According to r²SCAN, BeNb2O4 (beryllium niobium oxide) (space group P6_3/mmc) has a formation energy of -2.58 eV/atom.
At the r²SCAN level, Al2 S4 Se1 Si1 (space group Imm2) shows a formation energy of -0.98 eV/atom.
At the r2SCAN+rVV10 level, F17 H8 Li8 Mg6 Rb5 (space group Cmmm) shows a formation energy of -2.47 eV/atom.
At the HSE06+D3 level, Br1 Cu4 Ge2 H1 I4 (space group P3m1) shows a formation energy of -0.21 eV/atom.
At the r2SCAN+U level, Cu2GaRhO4 (copper gallium rhodium oxide) (space group P-3m1) shows a formation energy of -1.24 eV/atom.
At the PBEsol level, the Zn-Ga-Al compound Zn3GaAl4 (space group R-3m) shows a formation energy of 0.02 eV/atom.
According to r²SCAN, Cr2PN3 (space group Cmc21) has a formation energy of -0.50 eV/atom.
According to r²SCAN, the Ti-V-Al compound Ti3V5Al (space group Imm2) has a formation energy of -0.07 eV/atom.
At the r²SCAN level, C6 Na1 S2 Sr2 (space group P3m1) shows a formation energy of -0.87 eV/atom.
At the r²SCAN level, Ta9Co8CuGa2Ge7 (space group I-4m2) shows a formation energy of -0.40 eV/atom.
At the r2SCAN+U level, V2W2O11 (space group C2/m) shows a formation energy of -2.22 eV/atom.
At the r²SCAN level, ZnPd3O7 (space group P-1) shows a formation energy of -0.66 eV/atom.
According to r²SCAN, Cr2Mn3As3 (chromium manganese arsenide) (space group I4/mmm) has a formation energy of -0.31 eV/atom.
According to HSE06, TaNb3O6 (tantalum niobium oxide) (space group R-3) has a formation energy of -2.52 eV/atom.
At the r2SCAN+rVV10 level, Ga2 Ge1 Te1 (space group P-4m2) shows a formation energy of -0.21 eV/atom.
According to HSE06, BiTaO4 (space group C2/c) has a formation energy of -2.25 eV/atom.
According to r2SCAN+U, KCoMn2O6 (potassium cobalt manganese oxide) (space group Cmcm) has a formation energy of -1.81 eV/atom.
According to r²SCAN, CoBe6B2 (cobalt beryllium boride) (space group P-62m) has a formation energy of 0.18 eV/atom.
According to r²SCAN, Gd6WO12 (gadolinium tungsten oxide) (space group R-3) has a formation energy of -3.53 eV/atom. Experiment gives Gd6WO12 (phase not stated) a formation enthalpy of -6410.3 kJ/mol, or -3.4968 eV/atom (298 K).
According to r²SCAN, Ni2FeS3 (nickel iron sulfide) (space group C222_1) has a formation energy of -0.46 eV/atom.
At the r²SCAN level, Hf4 S1 Te1 (space group P-3m1) shows a formation energy of -0.81 eV/atom.
According to HSE06, Ag3 P1 Te4 (space group Pmn2_1) has a formation energy of -0.07 eV/atom.
At the PBEsol level, Hf2TiPt3Zn3 (space group Cmcm) shows a formation energy of -0.78 eV/atom.
At the r²SCAN level, SrCdO2 (strontium cadmium oxide) (space group Fd-3m) shows a formation energy of -2.10 eV/atom.